Simulation summary

formula; functional; remark; log10 k_b (s⁻¹ per site, unit coverages) at 300 °C
the reaction CO* → C* + O* on Si-terminated TaSi2(10-12); harmonic transition-state theory on RPBE//rev-vdW-DF2; the surface itself rearranges; -3.3